Computed values

An O atom (bonded to 4 In at 2.12 to 2.25 Å) in amorphous In-Ga-O with In:Ga = 2:1 (pristine, quenched model 4) was studied in r²SCAN with semicore states (remark: such values missed their lab check; a learned potential made the glass; the sign means little, as η is near 1), where its quadrupole coupling C_Q of ¹⁷O equals -2.53 MHz. The reaction ZnEt2 → ZnEt* + Et* (dissociative adsorption) on bare Re(0001) (1.05 nm² cell) was studied in RPBE//r²SCAN+rVV10 (remark: not checked against measurements), where its reaction energy (from the separated reactants to the product) equals -0.81 eV and its reaction energy (from the separated reactants to the product, at the best site found) equals -1.08 eV.